DFT results

Q: What does DD-RSH-CAM give for Ga at the Hf position in ordered Hf0.5Zr0.5O2 in P-1 (alloy with ordered site occupancies) (remark: this charge state isn't settled)?
A: The shortest Ga–O bond length, q = -3 is 2.08 Å and the distance of the Ga atom from the lattice site, charge -3 is 0.18 Å.